Calculations on Tl2SbF5 [Cmcm] with r²SCAN+SOC yield a VB spin splitting of 0.00 meV, a valence-band spin-splitting strength α_v of 0.00 eV Å, a spin splitting of the conduction band of 0.00 meV and a spin-splitting coefficient α_CB of 0.00 eV Å. With r²SCAN+SOC, we obtain for the thallium bromide TlBr₂ [I4₁/a] a VB spin splitting of 0.00 meV, a valence-band spin-splitting strength α_v of 0.00 eV Å, a spin splitting of the conduction band of 0.00 meV and a spin-splitting coefficient α_CB of 0.00 eV Å.